{"formula": "AgYF4", "sg": "R-3m", "xc": "revTPSS", "remark": "doubtful: it includes the strain energy of another functional's geometry", "ΔE_f [eV per atom]": -3.0}
{"formula": "SnPbGe2P2As2", "sg": "Cm, monoclinic", "case": "1 + 1 superlattice", "xc": "revPBE+D3(BJ)", "V/N [Å^3/atom]": 21}
{"formula": "GeSc2Se2Te2", "case": "two-dimensional (2D) nanosheet, two layers, turned 180°, Se over Se", "xc": "hybrid DFT (HSE06)", "remark": "doubtful: the step to a band edge, which was taken from another method's bands, may not hold here", "vacuum work function [eV]": 5.5}
{"formula": "BaAl2PbSi", "sg": "P3m1", "xc": "PBE+D3(BJ)", "remark": "doubtful: it includes the strain energy of another functional's geometry", "ΔE_f [eV per atom]": -0.1}